Computed values

At the r2SCAN level, an O atom (neighbours Ga at 1.83 Å (which has 3 O), Ga at 1.85 Å (4 O), In at 2.46 Å (5 O); 2.86 Å from the defect) at an O vacancy (charge +1; the missing O was bonded to 2 In, 1 Ga and 1 Zn; nearest metals Ga at 2.1 Å, In at 2.1 Å, Zn at 2.6 Å, In at 2.6 Å and Zn at 3.5 Å) in low-density a-InGaZnO₄ (ρ = 4.75 g/cm³) (remark: a learned potential made the glass; this form is never the stable one in HSE06) shows a Ns↑ − Ns↓ in the atom's PAW sphere of 0.007 electrons and a spin-up minus spin-down p occupancy of the atom's PAW sphere of 0.080 electrons.

According to r²SCAN+rVV10, a freestanding HfO₂ membrane with (100) faces and 6 cation layers, derived from the polar oIII polymorph (Pca2_1) (polar axis along c, 1 H₂O adsorbed on each surface per 25 Å² cell) (remark: not checked against measurements; sensitive to the arrangement of H; the k-mesh can miss a band edge) has a bulk-referenced electron affinity (average of the two surfaces) of 2.24 eV.

At the HSE06-D3(BJ)//r²SCAN+rVV10 level, the reaction Mo(cht)(CO)3 → Mo(cht)(CO)2* + CO (Mo(cht)(CO)3 = tricarbonyl(cycloheptatriene)molybdenum) at a full inhibitor layer of acetylacetone (enol) (bound by Hacac + OH* → C5H7O2* + H2O; 3.6 per nm²), less one molecule per cell, on amorphous Al₂O₃ with 7.2 OH/nm² (in-plane cell area 1.11 nm²) (remark: not checked against measurements; one patch of a glass that a learned potential made; the slab has a lower form) shows a reaction energy to the adsorbed products, relative to the separated reactants of 1.97 eV and a ΔE, separated reactants → separated products of 1.79 eV.

According to LDA, the antipolar Pbca phase of HfO₂ with Mg substituted on 6.25% of the cation sites and 3.12% of the O sites vacant for charge compensation (fully relaxed Hf₃₀Mg₂O₆₂ supercell, one special quasi-random structure) (remark: not checked against measurements) has an energy relative to the polar orthorhombic Pca2_1 phase of -10.9 meV per formula unit.

At the PBE0-D3(BJ)//ωB97X-D3(BJ) level, the gas-phase RhCl(CO)₂···BH₃ adduct formed prior to ligand exchange to RhH(CO)₂ and BH₂Cl (spin singlet) (remark: not checked against measurements) shows a H − H(separated reactants) at 298 K of -94.8 kJ/mol.

According to r²SCAN+rVV10, a C atom (in a molecule with no bond to the surface; bonded to H, 2 C and Mo; one of 12 alike) of intact adsorbed Mo(C6H6)2 on amorphous SiO₂ with 4.1 OH groups/nm² (adsorbate coverage of 0.69 per nm²) (remark: one small patch, and a learned potential made the glass; the surface is metastable, as it has a lower form) has a carbon–hydrogen bond length of 1.08 Å, a minimum bond distance r_min(C–C) of 1.41 Å, a longest C–C bond length of 1.42 Å, a carbon–molybdenum bond length of 2.28 Å and a vertical position with respect to the top non-H surface atom prior to adsorption of 3.3 Å.

According to B2GP-PLYP-D3(BJ)//ωB97X-D3(BJ), gaseous GaMe(NHtBu) (name: (tert-butylamido)(methyl)gallium) (remark: not checked against measurements) has a vertical ionization energy of 7.13 eV, an adiabatic ionization energy of 5.81 eV, a vertical first electron affinity of 0.70 eV, an AEA of 1.17 eV and a vertical photodetachment energy of the anion of 1.52 eV.

According to ωB97M-V//ωB97X-D3(BJ), the gas-phase addition OsO4 + NH3 → OsO2(NH2O)(OH) (remark: not checked against measurements) has an enthalpy of the singlet transition state relative to the separated reactants at 298 K of 153.9 kJ/mol.

At the r2SCAN level, an N vacancy in a stack of monoclinic HfO2(010) between TiN(001) electrodes with 3.7 more O per nm² (in the interfacial atomic layer of the electrode at interface 1, 5 Ti nearest neighbours, areal density 9.4×10¹³ cm⁻²) (remark: one site in one model; not checked against measurements) shows a defect formation energy at the electrode Fermi level, referenced to N₂ molecules of 2.71 eV.

According to r²SCAN+rVV10, a vacancy of B beside a vacancy of N in free-standing monolayer h-BN (remark: the conduction band edge is a weakly bound state; an unsure charge correction; such values missed their lab check) has a (-/2-) level's depth below the conduction band minimum of -0.65 eV.

According to PBEsol, polar orthorhombic (Pca21) HfO2 with Ba on 3.12% of the cation sites and compensating vacancies on 1.56% of the O sites ((111) film at -1% biaxial strain, one quasi-random Hf31BaO63 cell, uniform polarization reversal with the polar and spacer layers swapping roles) (remark: not checked against measurements) has an energy difference between the reversed and initial states at fixed dopant positions of 34.8 meV per formula unit and a Ps = ΔP/2 along the c axis of 51.3 μC/cm2.

At the r²SCAN+rVV10 level, the reaction Ti-O + H2 → Ti-H + H-O of one molecule with one Ti-O bond in amorphous-phase TiO₂ (attack at the Ti of one TiO6 unit, 1.92 Å bond taken as typical, leaving O shared by 3 Ti at 97° and 155° to this bond) (remark: a learned potential made the glass; reducing the cations instead may be far more favourable; the attacked bond doesn't fully break) shows a ZPE correction to the reaction energy (from the gas-phase molecule and pristine glass) of 0.26 eV.

According to B2GP-PLYP-D3(BJ)//ωB97X-D3(BJ), the dissociative (e,2e) reaction of gas-phase TaHCl leading to neutral TaH and the Cl⁺ ion (remark: not checked against measurements; includes a large, rough spin-orbit shift; a ground state's spin is unsure) has a 0 K thermochemical limit for the reaction of 17.70 eV.

According to ωB97M-V without VV10//ωB97X-D3(BJ), gaseous IrBr(CO) (name: bromo(carbonyl)iridium) has a μ_tot of 2.74 D.

According to LAK ΔSCF on r²SCAN geometries, an In atom (with a share of the trapped electrons; neighbours O at 2.13, 2.19, 2.21 and 2.34 Å; nearest metal Ga at 2.72 Å; 2.93 Å from the defect) at interstitial H (charge -1; as a hydroxyl; nearest metals Zn at 2.4 Å, In at 2.5 Å, In at 2.5 Å, In at 2.6 Å and In at 2.9 Å) in amorphous In-Ga-Zn oxide (In:Ga:Zn = 2:3:1) (remark: not checked against measurements; a learned potential made the glass; metals trap two of the electrons, and in HSE06 such forms are almost never as stable as charge +1; includes a lasting rearrangement of the glass; without the cell's charged background, about 0.2 eV higher per unit of positive charge) has an In 3d core-level shift (CLS) from the mean In binding energy in the pristine film of -0.36 eV.

At the RPBE + a Boltzmann size-effect model level, D022 TaNi₃ (Fuchs–Sondheimer p = 0, no grain-boundary scattering, averaged over orientations) (remark: not checked against measurements; its bulk resistivity comes from a calculation that missed its lab check) shows a thin-film resistivity at 295 K and 5 nm thickness of 24.2 μΩ cm, a thin-film resistivity at 295 K and 10 nm thickness of 17.7 μΩ cm, a thin-film resistivity at 295 K and 20 nm thickness of 14.1 μΩ cm and a thin-film resistivity at 295 K and 50 nm thickness of 11.9 μΩ cm.